DFT results

Q: What does RPBE give for platinum diffusion along the Σ5 (210)[001] symmetric tilt grain boundary in fcc iridium (remark: the same calculation in r2SCAN missed its lab check)?
A: The E_seg relative to the most stable bulk Ir site (negative = bound) is -0.48 eV.